Simulation summary

crystal	space group	system	method	remark	result
4H-SiC	-	nearest-neighbor Si(C)–Al(Si) pair, on the quasi-cubic site of C and the quasi-cubic site of Si, net spin 1 μB at charge 0 and 0 μB at charge -1	DD-r²SCAN	the pair isn't bound at some charges	transition level above valence band (0/-1) 1.60 eV; transition level below conduction band (0/-1) 1.90 eV
rhombohedral LaAlO3	-	point defect Ti(Al), in its lowest form at each charge	DD-r²SCAN	not checked against measurements	transition level above valence band (+1/0) 4.47 eV
B20 RuSi	-	point defect Ag(i)	hybrid DFT (HSE06)	an unsure finite-size correction; a lower state may be missing; spin-orbit coupling matters here, and is left out; less sure for a partly filled d or f shell; a charge may not be stable; this method missed its lab check	transition level above valence band (0/-1) 0.49 eV; transition level below conduction band (0/-1) 0.25 eV
diamond cubic Si	Fd-3m	S on Si's site next to Sb on Si's site, in its lowest form at each charge	DFT (r2SCAN)	-	transition level above valence band (+1/0) 0.71 eV; pressure coefficient of the transition level's height above the valence band (+1/0) -7 meV/GPa; pressure coefficient of the transition level's depth below the conduction band (+1/0) -11 meV/GPa
ordered In0.125Al0.875N	Cm	point defect Pd(Al), an ordered alloy, on the 2a site with 4 N neighbours at a mean 1.91 Å	DD-RSH-CAM	less sure for a partly filled d or f shell; a charge may not be stable	transition level above valence band (+2/+1) 0.14 eV; transition level below conduction band (+2/+1) 5.07 eV
sphalerite-type CdTe	-	point defect Ge(Cd), net spin 0 μB at charge +2 and 1 μB at charge +1	DD-r²SCAN	-	transition level above valence band (+2/+1) 0.59 eV; transition level below conduction band (+2/+1) 1.21 eV
sphalerite (ZnS)	-	point defect N(S), net spin 1 μB at charge 0 and 0 μB at charge -1	DD-r²SCAN	-	transition level above valence band (0/-1) 0.57 eV; transition level below conduction band (0/-1) 3.37 eV
stibnite Sb2S3	Pnma	point defect Ag(Sb), on the 4c site with 6 S neighbours at a mean 2.84 Å	DD-RSH-CAM	less sure for a partly filled d or f shell; a charge may not be stable	transition level above valence band (+2/+1) 0.12 eV; transition level below conduction band (+2/+1) 1.69 eV; transition level above valence band (+1/0) 0.19 eV; transition level below conduction band (+1/0) 1.62 eV
A-type La2O3	-	vanadium incorporated on the lanthanum sublattice, net spin 3 μB at charge -1 and 4 μB at charge -2, in a metastable form at charge -1	hybrid DFT (HSE06)	it has rearranged away from the named sites	transition level above valence band (-1/-2) 4.66 eV; transition level below conduction band (-1/-2) 0.58 eV
BiSbTe3	P2/m	point defect Au(i), an ordered alloy	r²SCAN+rVV10 with HSE06 band edges + a hydrogenic model with r²SCAN's band mass	an unsure finite-size correction; a lower state may be missing; spin-orbit coupling matters here, and is left out; less sure for a partly filled d or f shell; this method missed its lab check	transition level above valence band (+1/0) 0.60 eV; transition level below conduction band (+1/0) 0.00 eV
hexagonal GaN	-	nearest-neighbor P(N)–Be(Ga) pair, in its lowest form at each charge	DD-r²SCAN	not checked against measurements	transition level above valence band (0/-1) 1.41 eV; pressure coefficient of the transition level's height above the valence band (0/-1) 6 meV/GPa; pressure coefficient of the transition level's depth below the conduction band (0/-1) 32 meV/GPa
B-Nb2O5	C2/c	vanadium incorporated on the niobium sublattice	r²SCAN with HSE06 band edges	less sure for a partly filled d or f shell; a charge may not be stable; the host's gap is unsure; this method missed its lab check	transition level above valence band (-2/-3) 3.87 eV; transition level below conduction band (-2/-3) 0.19 eV